First-principles data

1. Ga2MnF6(110) slab (C2/c, no. 15), outermost layer F, subsurface Ga and F, from the bulk band edges: r2SCAN+U electron affinity χ 3.69 eV
2. Mg2GeO4 (Imma, no. 74), Ge_Mg, 4c site at fractional coordinates (0.25, 0.25, 0.25), growth optimized for forming this defect: r2SCAN with HSE06 band edges (remark: further charges may be stable) E_form at the VBM (q = +2) -5.91 eV
3. Ca5SrS6 (C2/m, no. 12), Ca_i, in the growth limit that most favours this defect: r2SCAN with HSE06 band edges (remark: further charges may be stable) defect formation energy with EF halfway between the VBM and CBM 1.71 eV
4. baddeleyite (ZrO2), (C_O + Mg_Zr) complex: hybrid DFT (HSE06) (remark: the host may rearrange around C_O–Mg_Zr(+6); C_O–Mg_Zr(+6) may not be converged; C_O(+6) may not be converged) binding energy for C_O•••••• + Mg_Zr× → (C_O-Mg_Zr)•••••• (> 0 is attractive) 1.64 eV